[HSE06] monoclinic Cu2 Mg1 S1 Si1 Te3 (Pc): energy relative to the composition-weighted average of MgCu2SiS4 and MgCu2SiTe4 in their Pmn21 forms = 29.54 meV per atom